[HSE06 on r2SCAN geometries] amorphous indium gallium zinc oxide with an atomic ratio of In:Ga:Zn = 4:1:1, O atom (neighbours In at 2.02 Å (which has 5 O), In at 2.03 Å (6 O), Zn at 2.09 Å (5 O); 3.99 Å from the defect) at an O vacancy (charge +2; the missing O was bonded to 4 In; nearest metals In at 2.0 Å, In at 2.6 Å, In at 2.6 Å, In at 2.7 Å and In at 3.6 Å) (remark: such values missed their lab check; a learned potential made the glass; includes a lasting rearrangement of the glass; the sign means little, as η is near 1): ¹⁷O C_Q = -4.10 MHz, asymmetry parameter η of the electric field gradient tensor = 0.94
[harmonic transition-state theory on rev-vdW-DF2] SiHI2* dissociation to SiHI* + I* over Si-terminated HfSi(210) (lattice constants b < c < a) (remark: this method missed its lab check on barriers; an adsorbate has partly split): lg(k_fwd/s⁻¹) at 200 °C = 11.0, lg(k_fwd/s⁻¹) at 300 °C = 11.3, lg(k_fwd/s⁻¹) at 400 °C = 11.4
[HISS + one-dimensional multiphonon theory with HSE06 coupling] alpha-quartz SiO2, pair made of substitutional arsenic on the silicon site and substitutional carbon on the oxygen site, μ_tot(q = +2) = 1 μB, μ_tot(q = +1) = 0 μB (remark: it has rearranged away from the named sites; the same atoms are lower as another defect; the repulsion is overstated; such values missed their lab check badly, and real capture can be far faster): direct nonradiative multiphonon hole capture cross section at T = 300 K, initial charge state +1 = 4.4e-24 cm²
[ωB97X-D3(BJ)] the gas-phase ligand exchange In(CH3)3 + BBr3 → In(CH3)2Br + BBr2CH3: Δ‡S at 298 K and 1 bar (singlet PES, referenced to separated reactants) = -187.3 J/(mol K), ΔZPVE from the separated reactants to the singlet TS = 5.3 kJ mol⁻¹
[HSE06] arsenic-vacancy–hydrogen complex near the interface of Al2O3-capped cation-terminated In0.5Ga0.5As(001), interface 1 (cation-terminated upper (001) face of In0.5Ga0.5As under Al2O3), 4.9 Å into In0.5Ga0.5As (remark: one site in one model; includes a wider rearrangement of the stack; not checked against measurements): passivation reaction energy relative to H2 molecules, with the Fermi level at In0.5Ga0.5As midgap (negative if exothermic) = -0.08 eV
[r2SCAN ΔSCF on r2SCAN+rVV10 geometries] hydroxylated m-HfO2(-111) slab with 2.3 singly coordinated and 2.3 bridge-bonded OH groups per nm² of surface, O atom (bonded to H and C, and to Hf of the surface; donating an H bond to O) of intact adsorbed tBuOH, surface coverage 0.76 nm⁻² (remark: not checked against measurements): core-level O 1s binding-energy shift (relative to O bonded to H and C in gaseous tBuOH) = -0.81 eV, initial-state part of the O 1s shift (relative to O bonded to H and C in gaseous tBuOH) = 1.00 eV, final-state (screening) part of the O 1s shift (relative to O bonded to H and C in gaseous tBuOH) = -1.81 eV
[HSE06] tetragonal TiSrO3 (I4/mcm), substitutional cadmium on the titanium site, μ_tot(q = -1) = 1 μB, μ_tot(q = -2) = 0 μB (remark: one charge is never the lowest (negative U); depends on the cell's size; may include a distortion of the host itself): mass-weighted lattice relaxation ΔQ between the -1 and -2 charge states = 5.48 amu^½ Å, largest single-atom relaxation between charge states -1 and -2 = 0.32 angstrom
[rev-vdW-DF2] N2H4(ads) → NH2NH(ads) + H(ads) on Mo(110) at a C6H6 precoverage of 1.7 nm⁻², in-plane cell area 1.75 nm² (remark: not checked against measurements): reaction energy relative to isolated adsorbed species, without coadsorbate interactions = -1.32 eV
[r2SCAN on r2SCAN+rVV10 geometries] CoSi2(111) without adsorbates, its outer trilayer consisting of one Co plane between two Si planes, intact adsorbed WOCl4, surface coverage 0.91 nm⁻² (remark: partly dissociated, with a bond stretched by over 18%; at best metastable, as a reacted form is lower): surface work function in the presence of the adsorbate = 5.39 eV
[rev-vdW-DF2] adsorbed Pd4 cluster on otherwise adsorbate-free wurtzite ZnO(10-10), lowest-energy isomer identified, without surface reaction (remark: the same calculation in r2SCAN+rVV10 missed its lab check): binding energy per atom relative to isolated adatoms (positive = bound) = 0.71 eV, ΔE for detaching one adatom to infinite separation on the surface = 1.13 eV, energy per atom relative to the bulk metal = 1.35 eV, average energy per atom needed to remove all atoms of the cluster from the surface to vacuum as free atoms = 2.67 eV, energy cost of dividing into two surface-bound clusters with 2 and 2 atoms = 1.85 eV
[r2SCAN+rVV10] clean anatase TiO2(001), etch step CHF3(g) → CF2 (near the surface, with no covalent bond to it) + F (on 1 Ti) + H (on 1 O), with the surface's Ti-O parted (CHF3 breaking its C-F bond), surface area of 1.28 nm² per cell (remark: other bonds change too; the saddle covers only a later part of the step; the surface is metastable, as it has a lower form): interatomic F-C distance in the activated complex (bond cleaved by the reaction) = 1.86 angstrom, lower bound on the imaginary frequency of the first-order saddle point = 511 cm⁻¹
[rev-vdW-DF2] reaction Ir(C2H4)2(Cp)* → Ir(cyclo[CCHCHCHCH])(C2H4)2* + H* on Ir(211) precovered with 1.6 (Cp) per nm², in-plane cell area 1.82 nm²: transition-state C–H bond length for the bond being broken = 1.40 angstrom, magnitude of the TS imaginary frequency with the slab atoms held fixed = 726 cm⁻¹, Bader charge on the adsorbate in the transition state (net) = -0.50 e, E_ZPE(TS) − E_ZPE(IS) = -0.18 eV